r2SCAN run on LaGaAl2 (space group No. 38) finished: Ga–Al nearest-neighbor distance = 2.72 Å, Al–Al nearest-neighbor distance = 2.73 Å, La–Ga nearest-neighbor distance = 3.21 Å, La–Al nearest-neighbor distance = 3.22 Å
r2SCAN run on Nb2V3Si (space group No. 166) finished: absorption cross section per unit volume of a small sphere in water from 400 to 700 nm = 12 μm²/μm³, absorption cross section per unit volume of a small sphere in water from 700 to 1350 nm = 4.1 μm²/μm³
r2SCAN+rVV10 run on GaHTe (space group Cm) finished: electron effective mass parallel to the layers = 0.28 m₀, electron effective mass mn* (density of states) = 1.1 m₀, NC (300 K) = 2.7e+19 cm^-3, energy separation to the next conduction band = 0.77 eV, effective mass of a hole (m*h) = 2.0 m₀, in-plane mh* = 2.2 m₀
r2SCAN run on YMg3Pd2 (space group No. 71) finished: formation enthalpy = -0.54 eV/atom
r2SCAN run on Ta2Nb2Pd (space group No. 139) finished: main component Vzz of the EFG tensor at Ta = 8.20 ×10²¹ V/m², ηQ(Ta) = 0.00, abs(CQ) for Ta = 629 MHz, highest nuclear quadrupole resonance frequency of tantalum = 135 MHz, main component Vzz of the EFG tensor at Nb = 2.92 ×10²¹ V/m², ηQ(Nb) = 0.00
r2SCAN run on Rb2Mg(TeO3)2 (space group R-3m) finished: formation enthalpy = -1.72 eV/atom
r2SCAN run on Y3Mg3Pd2Au (space group No. 189) finished: resistivity × MFP, worst axis = 29.9 ×10⁻¹⁶ Ω m²
r2SCAN+U run on SrMo(BO3)2 (space group No. 148) finished: mean Mo spin magnetic moment including the spin polarization it induces = 2 μB
r2SCAN run on Ir7Si (space group No. 225) finished: ωp = 7.21 eV, rms band velocity at the Fermi level = 6.81 ×10⁵ m/s, product of electrical resistivity ρ and carrier mean free path λ = 7.02 ×10⁻¹⁶ Ω m²
r2SCAN+rVV10 run on ScPuCl5 (space group No. 15) finished: distance to the convex hull = 94 meV per atom, E_coh per atom = 4.43 eV/atom, theoretical density = 4.17 g/cm³, formation energy with SOC = -2.323 eV/atom
r2SCAN run on WRh3Ir2 (space group No. 59) finished: unscreened free-carrier plasma energy ħω_p = 4.04 eV, unscreened plasma energy (minimum over polarisation directions) = 3.29 eV, plasmonic figure of merit −ε′/ε″ at 633 nm = 0.14, opaque-surface solar absorptance α_sol = 30 %, VLT (10 nm film) = 10 %, energy width ΔE of the hyperbolic window = 0.00 eV
r2SCAN+rVV10 run on Rb2CoCrS4 (space group No. 70) finished: Cr–S nearest-neighbor distance = 2.17 Å, Co–S nearest-neighbor distance = 2.23 Å, Rb–S nearest-neighbor distance = 3.37 Å